Simulation summary

the reaction Ta(NH)I4* → Ta(HI)NI3* on N-terminated ε-TaN(10-11) by RPBE//rev-vdW-DF2 (remark: this method puts whole depositions too far uphill) -> reaction energy (each species adsorbed separately) 1.93 eV
phosphorus–vanadium neutral-atom pair in isolation, lowest-energy state found, with respect to the isolated atoms by scalar-relativistic Hartree-Fock (remark: not checked against measurements) -> interaction energy (1 Å apart) 71.12 eV, interaction energy (1.1 Å apart) 46.31 eV, interaction energy (1.2 Å apart) 30.37 eV, interaction energy (1.3 Å apart) 20.42 eV, interaction energy (1.4 Å apart) 13.96 eV, interaction energy (1.5 Å apart) 9.617 eV
an interstitial O2 molecule in amorphous InGaZnO4 of low density (4.75 g/cm³), at a site beside a void where it rests at charge 0 as a triplet O2 molecule, with O bonded to no metal, and O bonded to no metal, Fermi level at the conduction band minimum, against O2 gas by DD-PBE0 (remark: a learned potential made the glass; not checked against measurements, and a related check on crystals missed; without dispersion; one site in one model) -> formation energy (charge 0) -0.01 eV, formation energy (charge -1) -1.27 eV
freestanding ZrO2 membrane with (-111) faces and 6 cation layers, derived from the monoclinic P21/c polymorph, adsorbate-free, 2 Al substituted for Zr and 1 O removed per 44 Å² cell, Al at surface cation sites by r2SCAN on r2SCAN+rVV10 geometries (remark: the same calculation in r2SCAN+rVV10 missed its lab check; the doped film is only metastable with the dopants in the middle) -> segregation energy from the film's middle (negative if favorable) -0.614 eV per Al
wurtzite aluminum nitride, N-on-Al antisite (N(Al)), N↑ − N↓ equivalent to 0 μB at q = +2 and 1 μB at q = +1 by HSE (remark: a lower electronic state was found; such energies were too low in their lab check) -> vertical emission energy if radiative (electron capture at charge +2) 1.73 eV, vertical photoionization energy (electron release from charge +1) 5.37 eV, vertical emission energy if radiative (hole capture at charge +1) 0.22 eV, vertical photoionization energy (hole release from charge +2) 3.86 eV
the second transition state in the aqueous cleavage of the Si-O bond of Si(OH)2-O in the ring Si(OH)2O(SiH2O)4 (a cluster model of SiO2) by H3PO4, 3 further explicit waters, etchant at 1 mol/L, associative path; at this point: H transfer by ωB97M-V/SMD//B3LYP-D4 -> Si-O Wiberg bond order (bond to the leaving group) 0.43, intrinsic atomic orbital charge on the central Si 1.86 e, intrinsic atomic orbital charge on the leaving O -0.90 e
O-bound H⁺ at the 180° DW on (100) in o-ZrO2 (Pca2_1), tetragonal mode preserved across the wall, polar layers in registry, charge state +1, defect at (0.25, 0.75, 0.25) in the nonpolar parent cell, 3-fold coordinated O site, one defect per 51 Å² of wall by HSE06 on r2SCAN+rVV10 geometries (remark: not checked against measurements; the fixed cell favours places midway through a step; uncorrected for its images' field, which can attract the wall) -> binding energy to the wall (positive if they attract) -0.007 eV
NH(ads) → H(ads) + N(ads) on Ru(0001) at 9.8 nm⁻² NH precoverage, supercell area of 1.02 nm² by RPBE//rev-vdW-DF2 (remark: not checked against measurements) -> reaction energy (each species adsorbed separately) 0.41 eV
diamond cubic silicon, substitutional Ni atom (Ni(Si)), N↑ − N↓ equivalent to 1 μB at q = +1 and 0 μB at q = 0 by DD-r2SCAN + one-dimensional multiphonon theory with HSE06 coupling (remark: the spin is unsure; a lower electronic state was found; from an extrapolated curve; near or past the s-wave limit, so it only shows fast capture; such values missed their lab check badly, and real capture can be far faster) -> direct multiphonon capture cross-section at 300 K (hole capture at charge 0) 1.2e-13 cm²
manganese on the Si sublattice at the Σ11 (113)[1-10] symmetric tilt grain boundary in fluorite CoSi2, with 2.13 solute atoms per square nanometre by PBEsol + Landauer transport (remark: the same calculation in r2SCAN missed its lab check on pure metals' clean boundaries; what a magnetic solute adds depends strongly on the functional; may not be converged) -> specific resistance of one spin channel alone (spin up) 2.59 fΩ m², specific resistance of one spin channel alone (spin down) 3.31 fΩ m²
single B_Si defect 4.4 Å beneath the Si-terminated t-WSi2(112) surface by rev-vdW-DF2 -> height of B above the clean surface's top atoms -4.55 Å, displacement of B from the lattice site 0.20 Å, distance from B to the nearest Si 2.41 Å, distance from B to the nearest W 2.49 Å, Bader charge of B -0.51 e, largest displacement of a host atom 0.34 Å
Hf-doped wurtzite Al0.67Sc0.33N with Hf on 6.25% of cation sites and charge-compensating vacancies on 2.08% of cation sites, fully relaxed, one Al28Sc16Hf3N48 SQS, uniform switching through the layered hexagonal (P6_3/mmc) structure by HSE06 on r2SCAN+rVV10 geometries -> calculated band gap (at the transition state) 2.85 eV
monolayer WS2 capped with amorphous HfO2, O atom (bonded to 3 Hf at 2.15 to 2.31 Å; 0.0 Å from the defect's centre; 2.0 Å into the amorphous HfO2 from the interface) at an O dangling bond (backed by three Hf) (charge -1; 2.0 Å into the amorphous HfO2 from the interface) in a stack by HSE06 ΔSCF on HSE06+D3(BJ) geometries (remark: atoms' shifts narrowly missed their lab check; one small model of the interface) -> core-level O 1s binding-energy shift (relative to the mean line inside the amorphous HfO2 without the defect) -0.70 eV
SiGe (F-43m) with P on 6.25% of the Ge sites (1.5×10²¹ cm⁻³), ordered alloy, periodic array of neutral dopants, at the undoped r2SCAN lattice, no spin-orbit coupling by HSE06 on r2SCAN geometries (remark: not checked against measurements) -> dopant scattering potential for electrons (rms matrix element times cell volume, between states 1.13 Å⁻¹ apart and 0.07 eV from the band edge) 14 eV Å³
ZrO2 with the monoclinic P21/c structure and 12.5% cationic substitution by Ti, σ = 0, single SQS configuration, Zr28Ti4O64 by r²SCAN -> mean static permittivity (at fixed strain) 22.6, lowest principal static permittivity (at fixed strain) 17.5, middle principal static permittivity (at fixed strain) 24.0, highest principal static permittivity (at fixed strain) 26.3
gaseous HfF4(OH2), name: aquatetrafluorohafnium by ωB97X-D3(BJ) -> Hirshfeld charge on the Hf atom 0.91 e, least positive Hirshfeld charge on one F atom -0.30 e, most positive Hirshfeld charge on one F atom -0.28 e, Hirshfeld charge on the aqua ligand 0.24 e
α-quartz silicon dioxide (P3_221), Au-on-Si substitution (Au(Si)), charge +1, spin 1, about C1 symmetry, nucleus: O with 1 Si at 1.67 Å and 1 Au at 1.89 Å, 1.89 Å from the atom with the most spin, mean of 2 alike by HSE -> net p spin on the atom (in its PAW sphere) 0.300 electrons
rhodium metal (Fm-3m), stretched along [111] with all other stress components relaxed to a constant 8 GPa hydrostatic pressure, stress and strain in excess of their hydrostatic values by r²SCAN (remark: run without spin, though a magnetic state lies lower at the highest stress; past the first instability in r2SCAN) -> strain enthalpy (at 10% tensile strain) 171.8 meV/atom, strain enthalpy (at 12.5% tensile strain) 249.9 meV/atom, strain enthalpy (at 15% tensile strain) 334.5 meV/atom, strain enthalpy (at 17.5% tensile strain) 423.2 meV/atom, strain enthalpy (at 20% tensile strain) 514.2 meV/atom, strain enthalpy (at 22.5% tensile strain) 605.9 meV/atom
wurtzite AlN(0001) thin film sandwiched between WSi2(110) electrodes under short-circuit conditions, 8 cation planes thick, tetragonal WSi2 strained to fit the film, abrupt single-domain model, planes counted from the interface that the polarization points away from by r2SCAN+rVV10 (remark: not checked against measurements; an electrode reconstructed) -> mean cation Bader charge in cation plane 7 2.40 e, mean cation Bader charge in cation plane 8 2.27 e
the transition state in the aqueous cleavage of the Sc-O bond of ScF2(H2O)-OSc(OH)2(H2O) (a cluster model of Sc2O3) by OH⁻, 3 further explicit waters, etchant at 1 mol/L, hydrolysis; at this point: Sc-O breaks by B3LYP-D4/C-PCM -> Sc-O distance (bond to the leaving group) 3.131 Å, magnitude of the imaginary frequency 78 cm-1
Si(O)H2 → Si(O)H + H (gas phase) by ωB97M-V//ωB97X-D3(BJ) (remark: not checked against measurements) -> bond dissociation energy at 0 K 3.50 eV
one F atom replacing one O atom in amorphous In-Ga-Zn oxide (In:Ga:Zn atomic ratio 1:2:1), threefold O site in the pristine host, with Ga at 1.85 Å, Zn at 1.94 Å and In at 2.27 Å by r²SCAN (remark: a learned potential made the glass; not checked against measurements; one site in one model; in a larger cell the conduction band may take its electrons) -> transition level below conduction band (+1/-1) -0.84 eV
reaction Co(Cp)* → Co(cyclo[CCHCHCHCH])* + H* on Co/Si-terminated CoSi(100) precovered with 13.7 Si per nm², supercell area of 1.17 nm² by r2SCAN+rVV10//rev-vdW-DF2 (remark: the same calculation in rev-vdW-DF2 missed its lab check on clean surfaces' barriers; the surface itself rearranges; the slab's lower magnetic state isn't used) -> reverse activation barrier from the separately adsorbed products 2.18 eV, energy of the transition state less that on the clean surface, both relative to the gas 1.20 eV
fluorine–copper neutral-atom pair in isolation, lowest-energy state found, with respect to the isolated atoms by scalar-relativistic r2SCAN (remark: not checked against measurements) -> interaction energy (0.45 Å apart) 688.8 eV, interaction energy (0.5 Å apart) 490.9 eV, interaction energy (0.6 Å apart) 265.7 eV, interaction energy (0.7 Å apart) 153.1 eV, interaction energy (0.8 Å apart) 90.60 eV, interaction energy (0.9 Å apart) 52.77 eV